## 4H-silicon carbide (space group P6_3mc), carbon-site fluorine neighboring silicon-site vanadium, 4H polytype, charge 0, spin 1, on the hexagonal site of Si and the quasi-cubic site of C, about Cs symmetry
HSE06 hybrid DFT results
total spin population on the C atoms: -0.03 electrons
total spin population on the F atoms: 0.04 electrons
total spin population on the Si atoms: 0.12 electrons
total spin population on the V atoms: 1.87 electrons